Formula & Symmetry & Case & Method & Remark & Result \\
\hline
3C-SiC & F-43m & interstitial Au, in the growth that favours it most, with chemical potentials relative to the elements of 0 eV for Au & r²SCAN with HSE06 band edges + a hydrogenic model with r²SCAN's band mass & a lower state may be missing; not checked against measurements & formation energy at the VBM for charge state 0 10.43 eV \\
cristobalite-like germanium diselenide & I$\bar{4}$2d & Mo substituting for Ge (MoGe), optimal growth conditions for doping, Mo at -1.42 eV and Ge at -0.06 eV on a chemical-potential scale where the pure elements are 0 & r²SCAN+rVV10 with HSE06 band edges & not checked against measurements & formation energy at the VBM for charge state +2 1.19 eV; formation energy at the VBM for charge state +1 1.22 eV; formation energy at the VBM for charge state 0 2.13 eV; formation energy at the VBM for charge state -1 3.78 eV; formation energy at the VBM for charge state -2 5.55 eV; formation energy at the VBM for charge state -3 7.97 eV \\
rutile titania & - & Pd substituting for Ti (PdTi), each chemical potential set to the energy per atom of the pure element & HSE06 & a lower state may be missing; a hybrid suits this metal reservoir poorly; not checked against measurements & formation energy at the VBM for charge state -4 19.29 eV \\
zinc-blende cadmium telluride & F$\bar{4}$3m & Fe substituting for Cd (FeCd), optimal growth conditions for doping, Fe at 0 eV and Cd at -0.83 eV on a chemical-potential scale where the pure elements are 0 & r²SCAN+rVV10 with HSE06 band edges & not checked against measurements & formation energy at the VBM for charge state +1 0.04 eV; formation energy at the VBM for charge state 0 0.48 eV; formation energy at the VBM for charge state -1 2.11 eV; defect formation energy E^f for a mid-gap Fermi level 0.48 eV \\
o-hafnium dioxide & Pca2$_1$ & Sc substituting for Hf (ScHf), optimal growth conditions for doping, Sc at -8.01 eV and Hf at -9.15 eV on a chemical-potential scale where the pure elements are 0 & r²SCAN with HSE06 band edges & not checked against measurements & formation energy at the VBM for charge state +1 0.89 eV; formation energy at the VBM for charge state -1 2.52 eV; defect formation energy E^f for a mid-gap Fermi level -0.52 eV \\
m-zirconium oxide & - & S substituting for O (SO), Wyckoff 4e, first shell of 3 Zr + 1 O, mean neighbour distance 2.21 Å, atoms exchanged with the pure elements & HSE06 & an unsure finite-size correction; not checked against measurements & formation energy at the VBM for charge state +6 -5.64 eV \\
GaAl$_7$N$_8$ & Cm & Cr substituting for Al (CrAl), ordered alloy, 4-fold N-coordinated 4b site, mean host bond length 1.89 Å, pure-element chemical potentials & HSE06 & a hybrid suits this metal reservoir poorly; not checked against measurements & formation energy at the VBM for charge state -2 11.75 eV \\
α-SnO & P4/nmm & interstitial K, in the growth that favours it most, with chemical potentials relative to the elements of -1.5 eV for K & r²SCAN+rVV10 with HSE06 band edges + a hydrogenic model with r²SCAN's band mass & an unsure finite-size correction; a lower state may be missing; not converged with the cell's size; not checked against measurements & formation energy at the VBM for charge state 0 4.07 eV \\
bixbyite indium sesquioxide & - & interstitial Ni atom ($\mathrm{Ni_{i}}$), at the chemical-potential limit giving the lowest formation energy, Δμ(Ni) = 0 eV (elemental reference) & r²SCAN with HSE06 band edges & a lower state may be missing; an unsure finite-size correction; not checked against measurements & formation energy at the VBM for charge state +4 -3.18 eV; formation energy at the VBM for charge state +3 -3.00 eV \\
zinc-blende AlAs & F-43m & Ba on Al's site, in the growth that favours it most, with chemical potentials relative to the elements of -2.64 eV for Ba and -1.1 eV for Al & r²SCAN with HSE06 band edges & not converged with the cell's size; not checked against measurements & formation energy at the VBM for charge state +1 2.71 eV; formation energy at the VBM for charge state 0 3.39 eV; formation energy at the VBM for charge state -1 4.63 eV; defect formation energy E^f for a mid-gap Fermi level 3.39 eV \\
Al$_7$BN$_8$ & Cm & In substituting for Al (InAl), chemically ordered alloy, 4b position with a first shell of 4 N at a mean radius of 1.90 Å, growth most favourable to this defect, μ − μ$_{element}$ = 0 eV for In and -2.23 eV for Al & r²SCAN with HSE06 band edges & the host itself is unstable; the chemical potentials are unsure; not checked against measurements & formation energy at the VBM for charge state +2 0.72 eV; formation energy at the VBM for charge state 0 1.40 eV; formation energy at the VBM for charge state -1 6.16 eV; formation energy at the VBM for charge state -2 11.08 eV; defect formation energy E^f for a mid-gap Fermi level 1.40 eV \\
GeSi$_3$ & P$\bar{4}$m2 & interstitial K atom ($\mathrm{K_{i}}$), ordered alloy, at the chemical-potential limit that minimizes the defect formation energy, μ_K = -0.58 eV referenced to the element & r²SCAN with HSE06 band edges & a lower state may be missing; not checked against measurements & formation energy at the VBM for charge state +1 3.98 eV; defect formation energy E^f for a mid-gap Fermi level 4.44 eV \\
zinc-blende InAs & F-43m & interstitial Na, in the growth that favours it most, with chemical potentials relative to the elements of -0.7 eV for Na & r²SCAN+rVV10 with HSE06 band edges & a lower state may be missing; not checked against measurements & formation energy at the VBM for charge state +1 -0.11 eV; defect formation energy E^f for a mid-gap Fermi level 0.10 eV \\
2H-tungsten disulphide & P6$_3$/mmc & vanadium substituting for W, optimal growth conditions for doping, V at -3.09 eV and W at -2.63 eV on a chemical-potential scale where the pure elements are 0 & r²SCAN+rVV10 with HSE06 band edges & not checked against measurements & formation energy at the VBM for charge state -1 0.40 eV; defect formation energy E^f for a mid-gap Fermi level -0.39 eV \\
tetragonal barium titanium oxide & - & interstitial Ru atom ($\mathrm{Ru_{i}}$), at the chemical-potential limit giving the lowest formation energy, Δμ(Ru) = 0 eV (elemental reference) & r²SCAN with HSE06 band edges & the perfect host is probably unstable at 0 K; a lower state may be missing; not checked against measurements & formation energy at the VBM for charge state +4 -2.32 eV; formation energy at the VBM for charge state +3 -1.31 eV; formation energy at the VBM for charge state +2 0.67 eV; formation energy at the VBM for charge state +1 2.67 eV; formation energy at the VBM for charge state 0 5.53 eV; defect formation energy E^f for a mid-gap Fermi level 3.65 eV \\
HZO & Cmmm & interstitial H atom ($\mathrm{H_{i}}$), at the chemical-potential limit giving the lowest formation energy, Δμ(H) = -0.71 eV (elemental reference) & r²SCAN with HSE06 band edges & a lower state may be missing; not checked against measurements & formation energy at the VBM for charge state +1 -1.99 eV; formation energy at the VBM for charge state -1 5.95 eV; defect formation energy E^f for a mid-gap Fermi level 0.66 eV \\
wurtzite gallium(III) nitride & - & Cr substituting for Ga (CrGa), optimal growth conditions for doping, Cr at -0.72 eV and Ga at -0.27 eV on a chemical-potential scale where the pure elements are 0 & r²SCAN with HSE06 band edges & an unsure finite-size correction; not checked against measurements & formation energy at the VBM for charge state +3 -0.96 eV \\
rock-salt magnesia & - & interstitial Cl atom ($\mathrm{Cl_{i}}$), at the chemical-potential limit giving the lowest formation energy, Δμ(Cl) = -1.2 eV (elemental reference) & r²SCAN with HSE06 band edges & a lower state may be missing; not checked against measurements & formation energy at the VBM for charge state 0 9.53 eV; formation energy at the VBM for charge state -1 13.90 eV \\
ScAl7N8 & Cm & As on Al's site, an ordered alloy, on the 2a site with 4 N neighbours at a mean 1.91 Å, in the growth that favours it most, with chemical potentials relative to the elements of 0 eV for As and -2.23 eV for Al & r²SCAN with HSE06 band edges & the host itself is unstable; the chemical potentials are unsure; not checked against measurements & formation energy at the VBM for charge state +2 -2.26 eV; formation energy at the VBM for charge state +1 0.91 eV; formation energy at the VBM for charge state 0 3.69 eV; formation energy at the VBM for charge state -1 8.02 eV; formation energy at the VBM for charge state -2 12.21 eV; defect formation energy E^f for a mid-gap Fermi level 3.09 eV \\
t-tellurium & - & interstitial Na atom ($\mathrm{Na_{i}}$), at the chemical-potential limit giving the lowest formation energy, Δμ(Na) = -1.86 eV (elemental reference) & r²SCAN+rVV10 with HSE06 band edges & an unsure finite-size correction; a lower state may be missing; not checked against measurements & formation energy at the VBM for charge state +1 0.82 eV; defect formation energy E^f for a mid-gap Fermi level 1.13 eV \\
YAl$_3$N$_4$ & Cm & interstitial Ni atom ($\mathrm{Ni_{i}}$), ordered alloy, at the chemical-potential limit that minimizes the defect formation energy, μ_Ni = 0 eV referenced to the element & r²SCAN with HSE06 band edges & a lower state may be missing; not checked against measurements & formation energy at the VBM for charge state +2 -1.09 eV; formation energy at the VBM for charge state +1 0.01 eV; formation energy at the VBM for charge state 0 1.91 eV; defect formation energy E^f for a mid-gap Fermi level 1.86 eV \\
zincite (zinc(II) oxide) & - & interstitial Ag atom ($\mathrm{Ag_{i}}$), at the chemical-potential limit giving the lowest formation energy, Δμ(Ag) = 0 eV (elemental reference) & r²SCAN with HSE06 band edges + a hydrogenic model with r²SCAN's band mass & a lower state may be missing; not checked against measurements & formation energy at the VBM for charge state 0 4.21 eV \\
α-TeO2 & P41212 & Mg on Te's site, in the growth that favours it most, with chemical potentials relative to the elements of -5.47 eV for Mg and -0.97 eV for Te & r²SCAN with HSE06 band edges & not checked against measurements & formation energy at the VBM for charge state 0 3.29 eV; formation energy at the VBM for charge state -2 5.53 eV; defect formation energy E^f for a mid-gap Fermi level 1.37 eV \\
alpha-germanium monoselenide & - & N substituting for Se (NSe), each chemical potential set to the energy per atom of the pure element & HSE06 & not converged with the cell's size; not checked against measurements & formation energy at the VBM for charge state 0 2.08 eV \\
B-Nb2O5 & C2/c & interstitial Zn, with chemical potentials relative to the elements of 0 eV for Zn & r²SCAN with HSE06 band edges & a lower state may be missing; not checked against measurements & formation energy at the VBM for charge state +2 -6.47 eV; defect formation energy E^f for a mid-gap Fermi level -2.41 eV \\
boron carbide & Cm & interstitial Si atom ($\mathrm{Si_{i}}$), at the chemical-potential limit giving the lowest formation energy, Δμ(Si) = -0.08 eV (elemental reference) & r²SCAN with HSE06 band edges & a lower state may be missing; an unsure finite-size correction; not checked against measurements & formation energy at the VBM for charge state +4 2.74 eV; formation energy at the VBM for charge state +3 3.94 eV; formation energy at the VBM for charge state +2 4.32 eV \\
Zn2SnO4 & P4122 & Gd on Zn's site, on the 4c site with 4 O neighbours at a mean 1.99 Å, in the growth that favours it most, with chemical potentials relative to the elements of -5.69 eV for Gd and -0.48 eV for Zn & r²SCAN with HSE06 band edges & the guest's 4f shell is frozen; not checked against measurements & formation energy at the VBM for charge state +1 -1.66 eV; defect formation energy E^f for a mid-gap Fermi level -0.02 eV \\
YAG (Y3Al5O12) & Ia-3d & Si on O's site, in the growth that favours it most, with chemical potentials relative to the elements of -0.02 eV for Si and -5.45 eV for O & r²SCAN with HSE06 band edges & not checked against measurements & formation energy at the VBM for charge state +2 -2.55 eV; formation energy at the VBM for charge state +1 1.96 eV; formation energy at the VBM for charge state 0 6.38 eV; formation energy at the VBM for charge state -1 11.60 eV; formation energy at the VBM for charge state -2 17.02 eV \\
wurtzite cadmium(II) sulfide & - & Mo substituting for Cd (MoCd), optimal growth conditions for doping, Mo at 0 eV and Cd at -0.05 eV on a chemical-potential scale where the pure elements are 0 & r²SCAN+rVV10 with HSE06 band edges & an unsure finite-size correction; not checked against measurements & formation energy at the VBM for charge state +4 0.07 eV; formation energy at the VBM for charge state +3 -0.34 eV \\
diamond-cubic germanium & - & interstitial O atom ($\mathrm{O_{i}}$), at the chemical-potential limit giving the lowest formation energy, Δμ(O) = -2.73 eV (elemental reference) & r²SCAN with HSE06 band edges & an unsure finite-size correction; a lower state may be missing; not checked against measurements & formation energy at the VBM for charge state 0 1.44 eV; defect formation energy E^f for a mid-gap Fermi level 1.44 eV \\
hexagonal germanium oxide & - & Mg substituting for Ge (MgGe), optimal growth conditions for doping, Mg at -5.38 eV and Ge at -3.08 eV on a chemical-potential scale where the pure elements are 0 & r²SCAN with HSE06 band edges + a polaron self-interaction correction & not checked against measurements & formation energy at the VBM for charge state -1 7.12 eV; defect formation energy E^f for a mid-gap Fermi level 4.37 eV \\
cubic BAs & F-43m & interstitial Ti, in the growth that favours it most, with chemical potentials relative to the elements of -2.88 eV for Ti & r²SCAN with HSE06 band edges & a lower state may be missing; not checked against measurements & formation energy at the VBM for charge state +2 5.37 eV; formation energy at the VBM for charge state +1 5.65 eV; formation energy at the VBM for charge state 0 6.90 eV; formation energy at the VBM for charge state -1 8.51 eV; formation energy at the VBM for charge state -2 10.89 eV; defect formation energy E^f for a mid-gap Fermi level 6.57 eV \\